Simulation summary

[PET-MAD-S 1.6 (machine-learned potential)] LiAg2Cd [Fm-3m] (remark: without LO-TO splitting): highest Γ-point phonon frequency = 295 1/cm